First-principles data

| crystal | theory | remark | result |
|---|---|---|---|
| orthorhombic calcium zirconate (100)/monoclinic Y₂MoO₆(010) interface, lattice match 2 | r2SCAN+rVV10 | - | W_sep 2.01 J m⁻²; shortest distance across the interface 2.04 angstrom; interfacial dipole shift -0.571 eV |
| tetragonal ditantalum silicide (101)/orthorhombic AlGaN₂(010) [wurtzite (10-10)] interface, lattice match 2 | r2SCAN+rVV10 with HSE06 band edges | this method failed a lab check: a barrier's change between two metals on one substrate | Schottky barrier height for electrons 1.85 eV; Schottky barrier height for holes 2.54 eV |